Computed values

Mg5Zn2O7 in Pmmn by r2SCAN meta-GGA -> atomic volume 9.4 Å^3/atom
CaZnOS in P63mc by r2SCAN meta-GGA -> atomic volume 17.2 Å^3/atom
Te2Se in #186 by r²SCAN+rVV10 -> atomic volume 30.6 Å^3/atom
Sr6TiSi5O18 in #5 by r²SCAN+rVV10 -> atomic volume 15.0 Å^3/atom